DFT results

| Compound | Space group | Method | Remark | Pugh's ratio B/G | Speed of longitudinal sound waves [km/s] | v_t [km/s] | Average sound speed v_avg [km/s] | Debye characteristic temperature [K] | Minimum phonon thermal conductivity [W/(m·K)] |
|---|---|---|---|---|---|---|---|---|---|
| PtAsS4 | C2/m | r2SCAN+rVV10 | metallic, and in good metals electrons carry most of the heat | 1.91 | 3.55 | 1.97 | 2.20 | 241 | 0.57 |
| Ag5S2F | Cm | r2SCAN meta-GGA | metallic, and in good metals electrons carry most of the heat | 4.75 | 3.41 | 1.38 | 1.56 | 178 | 0.50 |